DFT results

Ga3InP3Sb (No. 160), (0001) in-plane biaxial strain of +1%, no out-of-plane cell relaxation; GFN1-xTB (tight binding); E(ε) − E(0) 2.375 meV/atom; mean biaxial stress (tension positive) 1.521 GPa
GST124 (No. 160), +3% uniaxial strain parallel to [11-20]; rVV10; ⟨ε⊥⟩ -0.847 %
Y4SiGeS2 (No. 119); PET-OMat-S (machine-learned potential); Hill-averaged shear modulus GH 48.17 GPa; modulus of elasticity (Hill average) 118.3 GPa; C11 174.8 GPa; C12 24.17 GPa; C13 21.28 GPa; C33 170.2 GPa
HgCaI2 (No. 166), (11-20)-plane biaxial strain: +3%; TASK; theoretical lowest direct bandgap 5.040 eV
Ga6P3As2Sb (P3m1); GFN1-xTB (tight binding); C44 24.56 GPa; VRH Poisson's ratio 0.295; calculated Vickers hardness (empirical relation) 4.494 GPa; vL (polycrystal) 4.761 km s⁻¹; isotropic aggregate VS 2.567 km s⁻¹; θD from elastic constants 295.8 K
ZnTi4 (No. 139), (100)-plane biaxial strain: -1.2%; HSE06 (remark: without LO-TO splitting); highest optical phonon frequency at Γ 283 cm^-1
GaAlTe2 (No. 8); PET-MAD-S 1.6+D3(BJ) (machine-learned potential); Hill-averaged shear modulus GH 12.92 GPa; modulus of elasticity (Hill average) 31.83 GPa; highest zone-center phonon frequency of the computed cell 387.9 cm^-1; mixing energy relative to GaTe and AlTe in the C2/m structure -10.07 meV/atom; VRH Poisson's ratio 0.231
zinc silicon nitride (No. 166), +0.8% uniaxial strain parallel to [0001]; PET-MAD-S 1.6 (machine-learned potential); average lattice thermal conductivity at 300 K 10.37 W m⁻¹ K⁻¹; lattice thermal conductivity κ⊥ (normal to c) at 300 K 12.79 W m⁻¹ K⁻¹; c-axis component of the lattice thermal conductivity tensor at 300 K 5.519 W m⁻¹ K⁻¹; average κL at 300 K (isotopically pure) 10.56 W m⁻¹ K⁻¹
BaSrSi (F-43m); MS-PBEl; theoretical band gap 0.4 eV
Mg3Hg3S5Te (No. 156); SCAN+rVV10; cell volume per atom 25 Å³ per atom
PbCdSn2Se4 (Pmmm); r2SCAN; a 4.197 Å; lattice parameter b 6.024 Å; lattice parameter c 8.450 Å; density 6.785 g/cm³; average nearest-neighbor distance 2.928 Å; average distance d_avg from Se to the 6 nearest atoms 2.990 Å
Au2CaSiSTe3 (No. 8); HSE06; theoretical band gap 1.2 eV